Relaxed structures from a DFT study of the reaction Al(N(CH3)2)3* → Al(N(CH3)2)2* + N(CH3)2* on Al-terminated RuAl(100) precovered with 1.9 dmbd per nm²

They can include metastable forms and reference structures, such as a clean host or a free molecule. Learned potentials proposed many of the starting structures, and made any amorphous part.

A slab (Al72C18H30Ru54), relaxed in rev-vdW-DF2 with the first 72 atoms held:
174
Lattice="12.6974 0 0 0 12.6974 0 0 0 27.5" pbc="T T F"
Al 0 0 6
Al 4.233 0 6
Al 8.465 0 6
Al 2.116 2.116 6
Al 6.349 2.116 6
Al 10.581 2.116 6
Al 0 4.233 6
Al 4.233 4.233 6
Al 8.465 4.233 6
Al 2.116 6.349 6
Al 6.349 6.349 6
Al 10.581 6.349 6
Al 0 8.465 6
Al 4.233 8.465 6
Al 8.465 8.465 6
Al 2.116 10.581 6
Al 6.349 10.581 6
Al 10.581 10.581 6
Ru 2.116 0 7.496
Ru 6.349 0 7.496
Ru 10.581 0 7.496
Ru 0 2.116 7.496
Ru 4.233 2.116 7.496
Ru 8.465 2.116 7.496
Ru 2.116 4.233 7.496
Ru 6.349 4.233 7.496
Ru 10.581 4.233 7.496
Ru 0 6.349 7.496
Ru 4.233 6.349 7.496
Ru 8.465 6.349 7.496
Ru 2.116 8.465 7.496
Ru 6.349 8.465 7.496
Ru 10.581 8.465 7.496
Ru 0 10.581 7.496
Ru 4.233 10.581 7.496
Ru 8.465 10.581 7.496
Al 0 0 8.993
Al 4.233 0 8.993
Al 8.465 0 8.993
Al 2.116 2.116 8.993
Al 6.349 2.116 8.993
Al 10.581 2.116 8.993
Al 0 4.233 8.993
Al 4.233 4.233 8.993
Al 8.465 4.233 8.993
Al 2.116 6.349 8.993
Al 6.349 6.349 8.993
Al 10.581 6.349 8.993
Al 0 8.465 8.993
Al 4.233 8.465 8.993
Al 8.465 8.465 8.993
Al 2.116 10.581 8.993
Al 6.349 10.581 8.993
Al 10.581 10.581 8.993
Ru 2.116 0 10.489
Ru 6.349 0 10.489
Ru 10.581 0 10.489
Ru 0 2.116 10.489
Ru 4.233 2.116 10.489
Ru 8.465 2.116 10.489
Ru 2.116 4.233 10.489
Ru 6.349 4.233 10.489
Ru 10.581 4.233 10.489
Ru 0 6.349 10.489
Ru 4.233 6.349 10.489
Ru 8.465 6.349 10.489
Ru 2.116 8.465 10.489
Ru 6.349 8.465 10.489
Ru 10.581 8.465 10.489
Ru 0 10.581 10.489
Ru 4.233 10.581 10.489
Ru 8.465 10.581 10.489
Al 8.434 0.002 11.938
Al 6.352 2.11 11.947
Al 0.031 0.007 11.972
Al 4.224 0.004 11.958
Al 2.1 2.123 11.968
Al 10.604 2.159 11.974
Al 4.239 4.236 11.963
Al 8.465 4.242 11.967
Al 12.692 4.211 11.965
Al 2.125 6.348 11.966
Al 6.353 6.359 11.979
Al 10.57 6.361 11.997
Al 4.231 8.46 11.962
Al 8.477 8.453 11.973
Al 12.687 8.471 11.959
Al 10.576 10.547 11.968
Al 2.115 10.577 11.963
Al 6.354 10.571 11.96
Ru 10.577 0.006 13.369
Ru -0.001 6.374 13.447
Ru 2.114 0.004 13.527
Ru 4.244 2.148 13.522
Ru 8.486 2.143 13.516
Ru 6.352 4.244 13.465
Ru 10.521 4.236 13.547
Ru 2.17 4.258 13.519
Ru 4.213 6.321 13.535
Ru 8.494 6.324 13.546
Ru 2.093 8.433 13.52
Ru 6.353 8.45 13.528
Ru 4.235 10.578 13.533
Ru 8.499 10.585 13.529
Ru 12.66 10.553 13.509
Ru 6.334 12.69 13.508
Ru 12.689 2.107 13.603
Ru 10.605 8.489 13.587
Al 8.479 0.021 14.712
Al 6.37 2.135 14.723
Al 12.691 4.284 14.667
Al 4.213 8.434 14.746
Al 2.082 10.561 14.744
Al 4.217 0.02 14.77
Al 2.148 2.147 14.768
Al 8.485 8.446 14.769
Al 6.377 10.57 14.767
Al 6.353 6.317 14.863
Al 0.002 8.431 14.921
Al 12.683 12.612 14.876
Al 10.527 2.076 14.952
Al 4.3 4.263 15.032
Al 8.405 4.253 15.039
Al 2.059 6.321 15
Al 10.65 6.331 15.012
Al 10.591 10.703 15.046
C 0.034 2.421 16.05
H 12.669 3.472 16.476
H 1.016 2.122 16.555
C 11.914 0.141 16.726
C 11.537 1.649 16.671
C 10.718 11.844 16.798
H 9.76 12.415 16.855
C 4.806 4.477 17.032
C 7.88 4.458 17.038
C 1.535 6.325 16.992
C 11.22 6.301 17.008
H 0.986 5.379 17.137
H 11.793 5.364 17.101
H 8.719 7.005 17.087
H 4.053 7.099 17.051
H 5.319 3.542 17.311
H 7.357 3.526 17.311
C 5.654 5.676 17.28
C 7.047 5.665 17.28
H 2.439 8.812 17.341
C 0.715 7.507 17.351
C 12.024 7.485 17.382
H 10.303 8.795 17.442
H 3.874 4.542 17.619
H 8.808 4.512 17.63
H 2.415 6.274 17.644
H 10.357 6.206 17.678
C 4.889 6.893 17.738
C 7.834 6.874 17.728
H 7.279 7.818 17.722
H 10.742 11.26 17.735
H 0.654 11.518 17.706
H 5.483 7.809 17.824
C 0.22 12.523 17.842
H 1.074 0.526 17.867
H 10.77 3.28 17.924
C 1.52 8.645 17.93
C 11.101 2.232 18.015
C 11.218 8.584 18.021
H 0.982 9.597 17.985
H 11.758 9.526 18.145
H 10.253 1.657 18.424
H 4.436 6.692 18.726
H 11.911 2.208 18.77
H 8.212 6.71 18.753
H 12.446 12.537 18.845
H 10.891 8.246 19.021
H 1.846 8.383 18.953
